First-principles data

| crystal | symmetry | theory | volume [Å³ per atom] |
|---|---|---|---|
| monoclinic Zn₅In₂Te₈ (zinc indium telluride) | P2 | r2SCAN+rVV10 | 30.7 |
| CoMnN2 | R-3m | DFT-r2SCAN | 8.4 |
| tetragonal CsCdAs (cesium cadmium arsenide) | P4/nmm | r2SCAN+rVV10 | 30.8 |
| Fe7Ga3 | C2/m | DFT-r2SCAN | 12.4 |
| orthorhombic Sc₄SiS₂ | Cmcm | DFT-r2SCAN | 19.3 |
| hexagonal LaRhTe (lanthanum rhodium telluride) | P6₃/mmc | r2SCANh | 24.4 |
| trigonal MnTi₂S₆ (manganese titanium sulfide) | P3̄m1 | DFT-HSE06 | 21.9 |
| rhombohedral Sr₃Ta₂O₈ (strontium tantalum oxide) | R3̄m | DFT-HSE06 | 15.9 |